First-principles data

According to PBEsol, Zr3GaN (Cmcm) (-1% uniaxial strain along [001]) has an atomic volume of 16.7 Å^3/atom.

At the MACE-MPA-0 (machine-learned potential) level, BaSrScBiO6 (R3) shows an atomic volume of 14.8 Å^3/atom.